[DFT-PBEsol] FeCr2O4 (space group Fd-3m), +1% uniaxial strain along [110] (remark: doubtful): density of states within about 0.4 eV of the Fermi level = 0.451 states/eV per atom, spin polarisation near the Fermi level = 86.17 %
[RPBE] TaSiCSn (space group #156): density of states within about 0.4 eV of the Fermi level = 0.704 states/eV per atom
[DFT (LDA)] Hf5NbCN5 (space group P3m1), at 16 GPa: density of states within about 0.4 eV of the Fermi level = 0.283 states/eV per atom
[DFT (LDA)] Cu5Pb2O6 (space group P-31m): density of states within about 0.4 eV of the Fermi level = 0.421 states/eV per atom
[DFT-PBE] r-TiAl2, P = 4 GPa: density of states within about 0.4 eV of the Fermi level = 0.447 states/eV per atom
[DFT (LDA)] Fe7Ge4 (space group #187): density of states within about 0.4 eV of the Fermi level = 1.049 states/eV per atom, spin polarisation near the Fermi level = -35.73 %, largest spin moment on one atom = 2.207 μB
[DFT (LDA)] Ti3C2Si (space group #194), biaxial ε∥ = +1.5%, (0001) plane: density of states within about 0.4 eV of the Fermi level = 0.315 states/eV per atom
[DFT-r2SCAN] NbZrCrN3 (space group #107): density of states within about 0.4 eV of the Fermi level = 0.349 states/eV per atom, largest spin moment on one atom = 2.538 μB
[revPBE] Ti6AlSiC4 (space group #187), P = 8 GPa: density of states within about 0.4 eV of the Fermi level = 0.302 states/eV per atom
[LDA (VWN)] W2CuNiAl8 (space group #123): density of states within about 0.4 eV of the Fermi level = 0.188 states/eV per atom
[PBE+rVV10L] RuZrMo4N6 (space group #156), -2% [1-100] uniaxial strain: density of states within about 0.4 eV of the Fermi level = 0.545 states/eV per atom
[DFT-PBEsol] Ti4Co7Ge6 (space group Im-3m) (remark: doubtful): density of states within about 0.4 eV of the Fermi level = 0.619 states/eV per atom
[revTPSS] Mn2CuAuIn8 (space group #89): density of states within about 0.4 eV of the Fermi level = 0.508 states/eV per atom, spin polarisation near the Fermi level = 1.74 %, largest spin moment on one atom = 3.468 μB
[r2SCAN+rVV10] TaNb3O8 (space group #47), biaxial ε∥ = +1.5%, (001) plane: density of states within about 0.4 eV of the Fermi level = 0.460 states/eV per atom
[SCAN] Hf2NbTi3C6 (space group #12), biaxial ε∥ = -1.2%, (001) plane: density of states within about 0.4 eV of the Fermi level = 0.187 states/eV per atom
[DFT-PBE] δ-molybdenum mononitride (space group #186), +1.5% [0001] uniaxial strain: density of states within about 0.4 eV of the Fermi level = 0.427 states/eV per atom, uniaxial stress, positive in tension = 8.823 GPa
[DFT-r2SCAN] Ti2CrMoAl12 (space group #123), +2.25% [100] uniaxial strain: density of states within about 0.4 eV of the Fermi level = 0.325 states/eV per atom, spin polarisation near the Fermi level = -13.21 %, largest spin moment on one atom = 2.722 μB
[rSCAN] NbMo3S8 (space group #187): density of states within about 0.4 eV of the Fermi level = 0.194 states/eV per atom
[vdW-DF-C09] CsMnAs2Te7 (space group C2): density of states within about 0.4 eV of the Fermi level = 0.424 states/eV per atom, spin polarisation near the Fermi level = -2.12 %, largest spin moment on one atom = 3.055 μB
[DFT-PBEsol] Ti2CoNiSi2 (space group #38): density of states within about 0.4 eV of the Fermi level = 0.724 states/eV per atom
[DFT-r2SCAN] Ti6CN5 (space group #12), biaxial ε∥ = +1.5%, (100) plane: density of states within about 0.4 eV of the Fermi level = 0.359 states/eV per atom, energy relative to the unstrained cell = 7.616 meV/atom, mean in-plane stress, positive in tension = 8.589 GPa
[WC] TiNbVN3 (space group P-6m2), P-6m2 order with 0% unlike pairs: density of states within about 0.4 eV of the Fermi level = 0.451 states/eV per atom
[DFT-r2SCAN] KCo2In9 (space group #191), biaxial ε∥ = +1.5%, (10-10) plane: density of states within about 0.4 eV of the Fermi level = 0.333 states/eV per atom, energy relative to the unstrained cell = 3.196 meV/atom, mean in-plane stress, positive in tension = 1.442 GPa
[DFT-PBEsol] Fe3Co10Pd (space group #156): density of states within about 0.4 eV of the Fermi level = 1.192 states/eV per atom, spin polarisation near the Fermi level = -36.21 %, largest spin moment on one atom = 2.279 μB
[DFT-PBE] Zr5CuPb3 (space group #193), biaxial ε∥ = -0.5%, (10-10) plane: density of states within about 0.4 eV of the Fermi level = 0.779 states/eV per atom, energy relative to the unstrained cell = 0.717 meV/atom, mean in-plane stress, positive in tension = -1.046 GPa
[WC] TaCo3 (space group #166): density of states within about 0.4 eV of the Fermi level = 1.120 states/eV per atom
[rev-vdW-DF2] HfRe2 (space group #194): density of states within about 0.4 eV of the Fermi level = 0.867 states/eV per atom
[DFT (LDA)] MnFe2Co4Ni5 (space group #47), +2.4% [001] uniaxial strain: density of states within about 0.4 eV of the Fermi level = 1.215 states/eV per atom, spin polarisation near the Fermi level = -10.00 %, largest spin moment on one atom = 2.595 μB
[PW91] Cr3P (space group #121), biaxial ε∥ = -3%, (110) plane: density of states within about 0.4 eV of the Fermi level = 0.961 states/eV per atom
[LAK] NbTiRu2O8 (space group #10): density of states within about 0.4 eV of the Fermi level = 0.560 states/eV per atom
[RPBE] Al5InN4As2 (space group #8), uniaxially strained by +2.4% along [001], zero transverse strain: density of states within about 0.4 eV of the Fermi level = 0.054 states/eV per atom
[DFT-r2SCAN] Ti3SiSe8 (space group #12): density of states within about 0.4 eV of the Fermi level = 0.280 states/eV per atom